When P at the Cu(111)/Al-terminated wurtzite AlN(0001) coincidence interface (areal solute density 1/0.72 nm⁻², commensurate 13:9 surface cells, θ = 13.9°, ε(AlN) = -2.2%, -2.2%) is calculated with r²SCAN (remark: not checked against measurements; an idealized interface, with no sites tried inside the AlN; the conductor would break within itself first; includes a transfer of charge that parted faces wouldn't have), the free-surface segregation energy from a substitutional site in bulk Cu (negative if bound) (solute on the AlN fracture surface) is -2.44 eV. When lead at the coincidence-lattice interface of copper (111) with the (0001) face of β-phase Si$_{3}$N$_{4}$ (areal solute density 1/0.50 nm⁻², commensurate 9:1 surface cells, θ = 0°, ε(Si$_{3}$N$_{4}$) = -0.3%, -0.3%) is calculated with r²SCAN (remark: not checked against measurements; an idealized interface, with no sites tried inside the Si3N4; the conductor would break within itself first; the fracture surfaces are metastable), the free-surface segregation energy from a substitutional site in bulk Cu (negative if bound) (solute on the Cu fracture surface) is -2.63 eV.